Calculated properties

With TM, we obtain for Br substituting for Se in V2Se (space group P4/nmm) (1 in 8) a DOS near E$_{F}$ (about ±0.4 eV) of 0.806 states/eV per atom.

With DFT (r2SCAN), we obtain for a Fe-for-Cu substitution in RhCuSe$_{4}$ (space group P2/m, monoclinic) (1-in-4 replacement) a DOS near E$_{F}$ (about ±0.4 eV) of 0.236 states/eV per atom, a near-E$_{F}$ spin polarization of -10.46 %, a total spin moment per cell of 2.943 Bohr magnetons and a maximum site-projected spin moment of 2.972 Bohr magnetons.